First-principles data

a-InGaZnO₄ (cooling rate 3 K/ps), Ga atom (bonded to 4 O; 3.74 Å from the defect) at interstitial H (charge -1; as a hydroxyl; nearest metals Ga at 2.6 Å, Ga at 2.6 Å, Zn at 3.1 Å, Zn at 3.1 Å and Zn at 3.2 Å)
functional: r2SCAN meta-GGA
remark: not checked against measurements; a learned potential made the glass; metals trap two of the electrons, and in HSE06 such forms are almost never as stable as charge +1; includes a lasting rearrangement of the glass; without the cell's charged background, about 0.2 eV higher per unit of positive charge; with the core hole its sign may differ
initial-state Ga 1s core-level shift (CLS) from the mean Ga binding energy in the defect-free film: 0.33 eV
defect-induced initial-state shift in the Ga 1s binding energy of the same atom: -0.08 eV